DFT results

PdAgLa2O6 (P-1) by r2SCAN shifted to the HSE06 gap => computed onset above band gap 0.38 eV, onset of direct absorption at 10 per μm 1.92 eV, direct absorption at 589 nm 17 per μm, efficiency of an ideal solar cell 0.5 μm thick by direct absorption 21.9 %
CmAt2 (R3m) by r2SCAN+rVV10 => volume 39.5 Å³/atom
NpInLi2O6 (R3) by DFT-r2SCAN => nearest neighbours (Li–O) 1.98 Å, nearest neighbours (Np–O) 2.01 Å, nearest neighbours (In–O) 2.14 Å
C17H12ClNO2 (P-1) by DFT-HSE06 => computed band gap 2.36 eV
Ca3Al2Si4 (C2/m) by DFT-r2SCAN => nearest neighbours (Al–Si) 2.45 Å, nearest neighbours (Si–Si) 2.46 Å, nearest neighbours (Ca–Si) 2.93 Å
AuPt2Mg3GdLa2 (Amm2) by DFT-r2SCAN => net moment 0.00 μB/atom
Co2C (Pnnm) by DFT-r2SCAN => colour CIELAB (L*) 76, colour CIELAB (a*) -1, colour CIELAB (b*) 2, colour CIELAB (C*) 2
Ta3CaS6 (P6_3/mcm) by DFT-r2SCAN => interband ε2 (3 eV) 8.9, interband ε2 (5 eV) 7.5